Computed values

Crystal & Space group & Method & Remark & Result \\
\hline
Ti4Al2Bi & P4/nmm & r2SCAN & - & maximum local magnetic moment 0.97 μB; magnetization 0.00 T; magnitude of the spin polarisation P at the Fermi energy 0.00 %; energy advantage of parallel spin alignment over the best alternative arrangement -59.8 meV per magnetic atom \\
Cr4GaB4 & Immm & r2SCAN & the magnetic order is undecided & maximum local magnetic moment 0.71 μB; magnetization 0.11 T; magnitude of the spin polarisation P at the Fermi energy 10 %; energy advantage of parallel spin alignment over the best alternative arrangement 0.0 meV per magnetic atom \\
Co3NiSn6Te6 & P1 & r2SCAN & the magnetic order is undecided & maximum local magnetic moment 0.23 μB; magnetization 0.02 T; magnitude of the spin polarisation P at the Fermi energy 23 %; energy advantage of parallel spin alignment over the best alternative arrangement 0.0 meV per magnetic atom \\
Ba16Cu7LaO48TaTe7 & P4/mmm & r²SCAN+U & - & maximum local magnetic moment 0.73 μB; magnetization 0.00 T; energy advantage of parallel spin alignment over the best alternative arrangement -12 meV per magnetic atom \\